| compound | space group | method | enthalpy of formation [eV/atom] |
|---|---|---|---|
| Ba₂In₂O₅ | Ima2 | PBEsol+D3(BJ) | -2.30 |
| SrCaTi₂O₆ | P4/mmm | SevenNet-l3i5 (machine-learned potential) | -3.11 |
| Ag₂CuAl | Pmm2 | r²SCAN | -0.02 |
| CrWB₂ | Amm2 | DFT-LDA | -0.48 |